HSE06 run on Pb2SnMgTe4 (R-3m) finished: theoretical band gap = 0.7 eV
MACE-MPA-0 (machine-learned potential) run on Au3Cu2 (P-3m1) finished: formation energy = 0.0 eV per atom